| Formula | Space group | Functional | Result | measured |
|---|---|---|---|---|
| K3MoF6 (potassium hexafluoromolybdate(III)) | #225 | DFT-r2SCAN | calculated band gap 2.36 eV | - |
| La3Ti2N6 | #139 | DFT-r2SCAN | bulk modulus 163 GPa | - |
| RbNa2FeF6 | #225 | r2SCAN+U | net moment 0.00 μB per atom | - |
| CuCl2 (copper(II) chloride) | #15 | r2SCAN+rVV10 | density 3.54 g/cm³; energy above competing phases 29 meV/atom; cohesive energy 3.02 eV/atom | CuCl2 (C2/m): density 3.386 g/cm³ (anhydrous), cohesive energy 192.4 kcal/mol (298 K) |
| SrGe2 | Cmmm | DFT-r2SCAN | energy of formation -0.49 eV per atom | - |
| Eu3BiN | Pm-3m | DFT-r2SCAN | largest atomic moment 6.67 μB; magnetisation 1.89 T; size of the spin polarisation at Fermi level 97 %; lead of parallel spins over the best other order 44 meV per magnetic atom | - |
| LiYSn | #186 | optB86b-vdW | density 5.22 g/cm³; energy above competing phases -57 meV/atom; states at Fermi level 0.22 per eV per atom | - |
| Li2CoTiO4 | #13 | r2SCAN+U | net moment 0.00 μB per atom | - |
| FeNiP4 | #4 | DFT-r2SCAN | net moment 0.00 μB per atom | - |
| Li2MgPb5 | #12 | DFT-r2SCAN | net moment 0.00 μB per atom | - |
| LiH2(BH4) | Fdd2 | DFT-HSE06 | net moment 0.00 μB per atom | - |
| U3Os3Sb4 | I-42d | r2SCAN+rVV10 | volume 22.2 Å³ per atom | - |
| TlCu6S4 | #139 | DFT-r2SCAN | energy of formation -0.26 eV per atom | - |
| ordered K0.5Na0.5NiF3 | #63 | DFT-r2SCAN | largest atomic moment 1.68 μB; magnetisation 0.00 T; lead of parallel spins over the best other order -90 meV per magnetic atom | - |
| cubic perovskite LiSrF3 | - | DFT-r2SCAN | density 4.53 g/cm³; cohesive energy 4.97 eV/atom | - |
| K3NiO3 | C2/m | DFT-r2SCAN | largest atomic moment 1.78 μB; magnetisation 0.00 T; lead of parallel spins over the best other order -3 meV per magnetic atom | - |